(2×1)-reconstructed Si(100) surface with one Si–OH and one Si–H per dimer, all Si–OH on the same side of the row, F atom (bonded to Si; one of 2 alike) of intact adsorbed SiF2, adsorbed at an areal density of 0.85/nm²; r²SCAN ΔSCF on r²SCAN+rVV10 geometries (remark: not checked against measurements; the surface is metastable, as it has a lower form; at best metastable, as a reacted form is lower); F 1s BE shift (reference: F attached to Si in SiF2 vapor): -3.37 eV; initial-state contribution to the F 1s core-level shift relative to F bonded to Si in gas-phase SiF2: -1.26 eV; screening contribution to the F 1s binding energy shift with respect to F bound to Si in gaseous SiF2: -2.11 eV
bare W(110), F atom (bonded to W; F-W 1.87 Å) of intact adsorbed WF6, coverage 0.88 per nm²; PBEsol ΔSCF on r²SCAN+rVV10 geometries (remark: not checked against measurements; at best metastable, as a reacted form is lower; a charge-transfer final state, so the main line may lie higher); BE(F 1s) + Φ(adsorbate-free surface) − BE(F 1s, F bonded to W in WF6 gas): -4.43 eV
4H-SiC (space group #186), interstitial F next to a Ga dopant on a Si site (F_i–Ga_Si), 4H polytype, charge 0, on the Si site with 4 C at 1.89 to 1.90 Å, atom: F with 1 C at 1.47 Å and 1 Ga at 1.83 Å, part of the defect; PBEsol ΔSCF on r²SCAN geometries (remark: such values missed their lab check, which had only other elements); F 1s core-level shift with respect to F_C in the +1 charge state: -0.64 eV
bare α-Al2O3 (0001) substrate, F atom (bonded to Si, and to Al of the surface) of intact adsorbed SiF2, adsorbed at an areal density of 0.73/nm²; r²SCAN ΔSCF on r²SCAN+rVV10 geometries (remark: not checked against measurements; partly dissociated, with a bond stretched by over 18%; at best metastable, as a reacted form is lower); F 1s BE shift (reference: F attached to Si in SiF2 vapor): -1.44 eV; initial-state contribution to the F 1s core-level shift relative to F bonded to Si in gas-phase SiF2: 0.06 eV; screening contribution to the F 1s binding energy shift with respect to F bound to Si in gaseous SiF2: -1.50 eV
clean bixbyite In2O3(111) surface, F atom (in ClF; bonded to Cl) of reacted ClF3 (split into ClF2 (on In and O) and F (on In)), adsorbed at an areal density of 0.56/nm²; HSE06 ΔSCF on r²SCAN+rVV10 geometries (remark: not checked against measurements; other products may be lower; less sure, as electrons probably drifted into a level that the hole pulls down); F 1s core-electron binding-energy shift relative to molecular ClF3 in the gas phase, F bound to Cl, mean over 3 atoms: -2.45 eV
amorphous Si3N4 terminated with 4.3 F and 4.3 NH per nm², F atom (bonded to Si of the surface) of reacted WF6 (split into F5W (on N) and F (on Si)), adsorbed at an areal density of 0.86/nm²; r²SCAN ΔSCF on r²SCAN+rVV10 geometries (remark: not checked against measurements; one small patch, and a learned potential made the glass; the surface is metastable, as it has a lower form; other products may be lower); F 1s BE shift (reference: F attached to W in WF6 vapor): -2.20 eV; initial-state contribution to the F 1s core-level shift relative to F bonded to W in gas-phase WF6: -1.61 eV; screening contribution to the F 1s binding energy shift with respect to F bound to W in gaseous WF6: -0.59 eV
OH-terminated m-HfO2(001) (7.6 bridging OH nm⁻²), F atom (bonded to Hf of the surface) of reacted HF (split into F (on Hf) and H (on O)), adsorbed at an areal density of 0.95/nm²; HSE06 ΔSCF on r²SCAN+rVV10 geometries (remark: not checked against measurements; other products may be lower); F 1s BE shift (reference: F attached to H in HF vapor): -5.36 eV
bare, distorted (100) surface of cubic TaN, F atom (bonded to C, and to Ta of the surface) of intact adsorbed hexafluorobutadiene, adsorbed at an areal density of 0.65/nm²; PBEsol ΔSCF on r²SCAN+rVV10 geometries (remark: not checked against measurements; the thin slab distorts; the surface is metastable, as it has a lower form; the slab is probably too thin, so it may be 0.4 eV off; at best metastable, as a reacted form is lower); F 1s XPS chemical shift from F in the 1.31 Å F–C bond of gas-phase C4F6 (work function of the adsorbate-free surface added): -4.83 eV
hexagonal La2O3 (space group #164), Y dopant on a La site next to a F dopant on an O site (YLa–FO), charge +1, on the O site with 6 La at 2.73 Å, atom: F with 5 La at 2.76 to 2.85 Å, 1 Y at 2.86 Å and 6 O at 3.01 to 3.12 Å, part of the defect; HSE06 ΔSCF on r²SCAN geometries (remark: such values missed their lab check, which had only other elements); F 1s core-level shift with respect to F_O in the +1 charge state: -0.14 eV
bare (-111) surface of monoclinic ZrO2, F atom (in C5HF6O2; bonded to C; one of 6 alike) of reacted hexafluoroacetylacetone (enol) (split into C5HF6O2 (on Zr) and H (on O)), adsorbed at an areal density of 0.75/nm²; PBEsol ΔSCF on r²SCAN+rVV10 geometries (remark: not checked against measurements; other products may be lower); core-level F 1s binding-energy shift relative to F bonded to C in gaseous Hhfac, a mean over 6 such atoms: -1.28 eV
(2×2)-O/Ru(0001) (0.25 ML, hcp hollow), F atom (bonded to 3 Ru of the surface) of reacted SF4 (split into F3S (on Ru) and F (on Ru)), adsorbed at an areal density of 0.99/nm²; PBEsol ΔSCF on r²SCAN+rVV10 geometries (remark: not checked against measurements; other products may be lower); ΔEB(F 1s) + Φ(adsorbate-free surface), relative to the average over 4 F bonded to S in gaseous SF4: -5.41 eV
bare Co(0001), F atom (in CF; bonded to C) of reacted CF2 (split into CF (on Co) and F (on Co)), coverage 1.19 per nm²; PBEsol ΔSCF on r²SCAN+rVV10 geometries (remark: not checked against measurements; other products may be lower); BE(F 1s) + Φ(adsorbate-free surface) − BE(F 1s, F bonded to C in CF2 gas): -4.45 eV
a-SiO2 functionalized with OH at 4.1 groups/nm², F atom (in a molecule with no bond to the surface; bonded to C; F-C 1.31 Å; one of 4 alike) of intact adsorbed hexafluorobutadiene, adsorbed at an areal density of 0.69/nm²; r²SCAN ΔSCF on r²SCAN+rVV10 geometries (remark: not checked against measurements; one small patch, and a learned potential made the glass; the surface is metastable, as it has a lower form); F 1s chemical shift referenced to F bonded to C in gas-phase C4F6 (F–C 1.31 Å): -0.78 eV; initial-state part of the F 1s shift (relative to F bonded to C in gaseous C4F6, F-C 1.31 Å): 0.04 eV; final-state (screening) part of the F 1s shift (relative to F bonded to C in gaseous C4F6, F-C 1.31 Å): -0.82 eV
H/Ge(100)-(2×1) (1 ML, one H per dimer atom), F atom (bonded to Ge of the surface; F-surface Ge 1.79 Å) of reacted XeF2 (split into Xe (with no bond to the surface) and 2 × F (on Ge)), adsorbed at an areal density of 0.78/nm²; r²SCAN ΔSCF on r²SCAN+rVV10 geometries (remark: not checked against measurements; other products may be lower); F 1s BE shift (reference: F attached to Xe in XeF2 vapor): -2.17 eV; initial-state contribution to the F 1s core-level shift relative to F bonded to Xe in gas-phase XeF2: -0.37 eV; screening contribution to the F 1s binding energy shift with respect to F bound to Xe in gaseous XeF2: -1.80 eV
bare, unpassivated (110) InP, F atom (in F5W; bonded to W; F-W 1.88 Å) of the adsorbed product of the step WF6 → WF5* + F*, adsorbed at an areal density of 0.68/nm²; HSE06 ΔSCF on r²SCAN+rVV10 geometries (remark: not checked against measurements; the product may have lower forms; less sure, as electrons probably drifted into a level that the hole pulls down); F 1s BE shift (reference: F attached to W in WF6 vapor): -4.18 eV
bare CoSi2(111), ending in a Si-Co-Si trilayer, F atom (bonded to Ta; one of 3 alike) of intact adsorbed TaF5, coverage 0.91 per nm²; PBEsol ΔSCF on r²SCAN+rVV10 geometries (remark: not checked against measurements; partly dissociated, with a bond stretched by over 18%); ΔEB(F 1s) + Φ(adsorbate-free surface), relative to the average over 5 F bonded to Ta in gaseous TaF5: -2.89 eV